[HSE06] 4H-SiC, O_i–N_i, lowest formation energy configuration for each q (remark: not checked against measurements): lowest principal value of the elastic dipole (positive if it expands the crystal) (charge +2, Fermi level at the valence band top) = 12.5 eV, middle principal value of the elastic dipole (positive if it expands the crystal) (charge +2, Fermi level at the valence band top) = 13.5 eV, highest principal value of the elastic dipole (positive if it expands the crystal) (charge +2, Fermi level at the valence band top) = 47.7 eV
[r²SCAN] ferroelectric orthorhombic HfO2, Pd_i defect, in the lowest-energy configuration along its migration path (remark: a rival form or path lies close; not checked against measurements): lowest principal value of the elastic dipole (positive if it expands the crystal) (charge +2, Fermi level at the valence band top) = 18.1 eV, middle principal value of the elastic dipole (positive if it expands the crystal) (charge +2, Fermi level at the valence band top) = 21.2 eV, highest principal value of the elastic dipole (positive if it expands the crystal) (charge +2, Fermi level at the valence band top) = 36.2 eV